hydroxylated anatase TiO2(001), with 4.7 terminal OH per nm², surface O atom (bonded to 2 Ti, and to Hf of the adsorbate; 0.9 Å below the adsorbate-free surface's top heavy atom) beside intact adsorbed HfI4, coverage 0.78 per nm²
functional: r2SCAN+rVV10
remark: the real surface's full reconstruction is left out
shortest bond length O-Ti: 1.93 Å
longest bond length O-Ti: 2.10 Å
bond length O-Hf (to the adsorbate): 2.08 Å